According to PBEsol+DMFT, a S-for-C substitution in V$_{3}$C (space group Cmcm, orthorhombic) (site fraction 1/6) has a maximum dynamically screened moment of a d shell in the paramagnetic state of 0.160 Bohr magnetons and a maximum instantaneous local moment of a d shell of 1.860 Bohr magnetons.

According to PBEsol+DMFT, a (11-20)-oriented surface of HfNiP (space group P6$_{3}$/mmc, hexagonal) (film thickness 5.5 Å) has a maximum dynamically screened moment of a d shell in the paramagnetic state of 0.062 Bohr magnetons, a maximum instantaneous local moment of a d shell of 1.024 Bohr magnetons and a ratio of the quasiparticle effective mass to the band mass of 1.114.

At the PBEsol+DMFT level, a Cl-for-N substitution (next to 3 Mo and 3 Ru) in Mo$_{2}$CrRuN$_{4}$ (space group P-3m1, trigonal) (site fraction 1/16) shows a maximum dynamically screened moment of a d shell in the paramagnetic state of 1.724 Bohr magnetons and a maximum instantaneous local moment of a d shell of 2.457 Bohr magnetons.

At the PBEsol+DMFT level, infinite-layer LaNiO$_{2}$ shows a maximum dynamically screened moment of a d shell in the paramagnetic state of 0.816 Bohr magnetons and a maximum instantaneous local moment of a d shell of 1.083 Bohr magnetons.

According to PBEsol+DMFT, Nb$_{2}$Sn$_{4}$S$_{6}$Se$_{5}$Cl (space group P3m1, trigonal) (far configuration) has a maximum dynamically screened moment of a d shell in the paramagnetic state of 0.147 Bohr magnetons and a maximum instantaneous local moment of a d shell of 1.669 Bohr magnetons.

According to PBEsol+DMFT, CrCu$_{7}$ (space group Fm-3m, cubic) has a maximum dynamically screened moment of a d shell in the paramagnetic state of 4.067 Bohr magnetons and a maximum instantaneous local moment of a d shell of 4.186 Bohr magnetons.

At the PBEsol+DMFT level, La$_{2}$FeAlO$_{6}$ (space group R-3, rhombohedral) (remark: not the ground state) shows a maximum dynamically screened moment of a d shell in the paramagnetic state of 4.682 Bohr magnetons and a maximum instantaneous local moment of a d shell of 4.711 Bohr magnetons.

At the PBEsol+DMFT level, Cr substituting for Mn in Mn3Al9Si (space group P63/mmc) (1 in 6) shows a maximum dynamically screened moment of a d shell in the paramagnetic state of 0.966 Bohr magnetons and a maximum instantaneous local moment of a d shell of 2.097 Bohr magnetons.

At the PBEsol+DMFT level, a neutral vacancy on the Ti sublattice (next to 8 Ti) in Ti$_{3}$In (space group Fm-3m, cubic) (32 atoms/cell) shows a maximum dynamically screened moment of a d shell in the paramagnetic state of 1.200 Bohr magnetons and a maximum instantaneous local moment of a d shell of 1.933 Bohr magnetons.

At the PBEsol+DMFT level, ordered Zr$_{0.5}$Ti$_{0.5}$B$_{2}$ (space group P6/mmm, hexagonal) shows a maximum dynamically screened moment of a d shell in the paramagnetic state of 0.034 Bohr magnetons and a maximum instantaneous local moment of a d shell of 1.545 Bohr magnetons.

According to PBEsol+DMFT, TaFe4Au (space group F-43m) has a maximum dynamically screened moment of a d shell in the paramagnetic state of 1.362 Bohr magnetons and a maximum instantaneous local moment of a d shell of 2.169 Bohr magnetons.

According to PBEsol+DMFT, La$_{2}$BiFeO$_{6}$ (space group R3, rhombohedral) has a maximum dynamically screened moment of a d shell in the paramagnetic state of 4.739 Bohr magnetons and a maximum instantaneous local moment of a d shell of 4.764 Bohr magnetons.